Simulation summary

Q: What does r2SCAN+rVV10 give for Ba2BeZrS5 [Cmc21]?
A: The field gradient Vzz (Be) is -0.33 ×10²¹ V/m², the field gradient's asymmetry (Be) is 0.63, the quadrupole coupling size (Be) is 0.419 MHz, the highest NQR line (Be) is 0.223 MHz, the field gradient Vzz (Zr) is -9.33 ×10²¹ V/m² and the field gradient's asymmetry (Zr) is 0.27.

Q: What does r2SCAN+U give for Rb$_{2}$NaNi$_{2}$F$_{7}$ [I4/mmm, no. 139]?
A: The energy above hull is 44 meV/atom and the density is 4.25 g/cm³.